Calculations on monoclinic Fr2K3I2Br3 [#12] with HSE06 yield a ΔHf of -1.8 eV/atom.